First-principles data

crystal & space group & case & theory & remark & surface energy [J/m²] \\
\hline
HfZrCo2Sb2 & P-4m2 & (201) surface, no spin & r2SCAN meta-GGA & may be polar & 2.03 \\
Re2GeSi & P-6m2 & (10-11) surface & r2SCAN meta-GGA & - & 2.17 \\
InSnGeAs & Pmn21 & (100) surface & r2SCAN+rVV10 & - & 0.82 \\
AlSiY & P-6m2, #187 & (0001) slab & r2SCAN meta-GGA & - & 1.44 \\
Co₂Ge₄Os & I4₁/a, #88 & (211) slab, nonmagnetic calculation & r2SCAN meta-GGA & - & 1.76 \\
Be₂GeN₄Si & Pc, #7 & (110) slab & r2SCAN meta-GGA & may be polar & 2.31 \\
Ti7Al & P-6m2 & (30-31) surface & r2SCAN meta-GGA & - & 2.13 \\
S₂TeZn₃ & Cmc2₁, #36 & (010) slab & r2SCAN+rVV10 & - & 0.52 \\